Simulation summary

Crystal & Space group & Theory & Remark & Enthalpy of mixing ΔH$_{mix}$ from the Fm$\bar{3}$m end members NaI and NaF [meV per atom] \\
\hline
tetragonal Na$_{2}$IF & P4/mmm & DFT (PBEsol) & doubtful: the cell and its end members may not have kept one structure & 327.1 \\